Calculations on Cu₄Zn₂Si₂Se₅S₃ (No. 1) with TM (remark: doubtful: it includes the strain energy of another functional's geometry) yield a formation energy of -0.39 eV/atom.
With r2SCAN+D3(BJ), we obtain for InAl₂P₂Sb (No. 8) (remark: doubtful: it includes the strain energy of another functional's geometry) a formation energy of -0.45 eV/atom.
Calculations on Li₂SiSe₃ (No. 44) with HSE06 yield a formation energy of -0.96 eV/atom.
With rVV10, we obtain for TlSnBr3 (R-3) a formation energy of -1.04 eV/atom.
Calculations on HfGeO4 (Pmn21) with MACE-MPA-0 (machine-learned potential) yield a formation energy of -2.50 eV/atom.
Calculations on Ag4Zn2Si2Se3S5 (P1) with r2SCAN yield a formation energy of -0.56 eV/atom.
Calculations on Zr2Co2NiPd (C2/m) with HSE06 yield a formation energy of -0.08 eV/atom.
Calculations on Nb6IrPt (Pm-3) with HSE06 (remark: doubtful: it includes the strain energy of another functional's geometry) yield a formation energy of -0.55 eV/atom.
With r2SCAN, we obtain for In₂Al₂PSb₃ (No. 25) a formation energy of -0.28 eV/atom.
Calculations on MgPb₃S₂Se₂ (No. 25) with PET-OMAD-S (machine-learned potential) yield a formation energy of -0.69 eV/atom.
Calculations on Mg2ZnNi (P4/mmm) with HSE06 (remark: doubtful: it includes the strain energy of another functional's geometry) yield a formation energy of -0.09 eV/atom.
With PBEsol, we obtain for Ag₂CdHfS₂Te₂ (No. 42) a formation energy of -0.46 eV/atom.
Calculations on V₆Ge₂P (No. 189) with PET-OMat-S (machine-learned potential) yield a formation energy of -0.50 eV/atom.
With rVV10, we obtain for Pt3TeS3Se2 (P3m1) a formation energy of -0.38 eV/atom.
With vdW-DF-C09, we obtain for Cd2Zn3Se4Te (Imm2) a formation energy of -0.49 eV/atom.
With r2SCAN, we obtain for SrCd₄Se₂S₃ (No. 71) a formation energy of -1.01 eV/atom.